DFT results

crystal & space group & case & method & remark & ²⁹Si isotropic hf coupling (A$_{xx}$ + A$_{yy}$ + A$_{zz}$)/3 [MHz] & anisotropic ²⁹Si hyperfine constant b (A∥ = a + 2b) [MHz] \\
\hline
h-BN & P6$_{3}$/mmc & Si$_{B}$–Al$_{B}$, at the measured lattice, charge 0, spin 1/2, about C1 symmetry, nucleus: Si with 3 N at 1.68 to 1.71 Å, part of the defect and with the most spin & DD-PBE0 on HSE06 geometries & the isotropic part lacks core polarization & -771 & -59.9 \\